DFT results

[DFT (r2SCAN)] RbAlO2 (Fd-3m, no. 227): formation energy = -2.77 eV/atom
[DFT-PBE] Ce4Rh3 (I-43d): formation energy = -0.64 eV/atom
[r2SCAN+rVV10] AgGaTe2 (I-42d, no. 122): formation energy = -0.30 eV/atom; vs experiment: formation enthalpy -119.6 kJ/mol, or -0.3099 eV/atom (298 K, EMF)
[DFT (r2SCAN)] TbCuAs2 (P4/nmm, no. 129): formation energy = -0.96 eV/atom
[rev-vdW-DF2] PbIO2Cl (I4mm, no. 107): formation energy = -0.72 eV/atom
[r2SCAN+rVV10] SiO2 (C2/m): formation energy = -3.01 eV/atom; vs experiment: SiO2 (α-quartz): formation enthalpy -910.7 kJ/mol (298 K, assessed for consistency with phase equilibria)
[r2SCAN+rVV10] ThRh2Ge2 (I4/mmm, no. 139): formation energy = -0.93 eV/atom
[r2SCAN+rVV10] YScS3 (Pnma): formation energy = -2.33 eV/atom
[DFT (r2SCAN)] AcThNi4 (P4/nmm, no. 129): formation energy = -0.28 eV/atom
[DFT (r2SCAN)] ZrNb (Pm-3m, no. 221): formation energy = 0.16 eV/atom
[DFT (r2SCAN)] ZrSiTe (P4/nmm, no. 129): formation energy = -0.90 eV/atom
[DFT (r2SCAN)] ordered Na0.25Li0.75Cl (Pm-3m, no. 221): formation energy = -2.05 eV/atom